Calculated properties

Ni6Mo2Sb2O17 (R32) / r2SCANh / E$_{form}$ -1.7 eV/atom
Pd$_3$Hg (Cmmm, #65) / DFT (r2SCAN) / E$_{form}$ -0.1 eV/atom
Ni$_3$Be (I4/mmm, #139) / DFT (r2SCAN) / E$_{form}$ -0.1 eV/atom
Sr$_4$Sb$_6$O$_{19}$ (Pn$\bar{3}$, #201) / DFT (r2SCAN) / E$_{form}$ -2.1 eV/atom
LiMgBeInTe$_4$ (I$\bar{4}$, #82) / r2SCAN+rVV10 / E$_{form}$ -0.7 eV/atom
Ba$_4$AgMo$_5$O$_{20}$ (P$\bar{1}$, #2) / r2SCAN+U / E$_{form}$ -2.4 eV/atom
Ru2TiAl (P4/mmm) / DFT (r2SCAN) / E$_{form}$ -0.8 eV/atom
Gd$_7$AlV$_8$O$_{32}$ (Fmm2, #42) / hybrid DFT (HSE06) / E$_{form}$ -3.0 eV/atom
NaCuO$_2$ (Cmcm, #63) / r2SCAN+U / E$_{form}$ -1.1 eV/atom
NaTi2Ta2N5 (C2/m) / DFT-PBEsol / E$_{form}$ -1.4 eV/atom
ScAl$_7$O$_{12}$ (R3, #146) / DFT (r2SCAN) / E$_{form}$ -3.3 eV/atom
VP$_2$O$_7$ (P2$_1$, #4) / r2SCAN+U / E$_{form}$ -2.5 eV/atom
ordered Hg$_{0.8}$Cd$_{0.2}$Te (I$\bar{4}$, #82) / r2SCAN+rVV10 / E$_{form}$ -0.2 eV/atom
YPt$_2$B (P6$_2$22, #180) / DFT (r2SCAN) / E$_{form}$ -1.1 eV/atom
Ca$_2$BeZn$_3$P$_4$ (P$\bar{3}$m1, #164) / DFT (r2SCAN) / E$_{form}$ -0.8 eV/atom
K$_8$HfNb$_7$O$_{24}$ (R3m, #160) / DFT (r2SCAN) / E$_{form}$ -2.8 eV/atom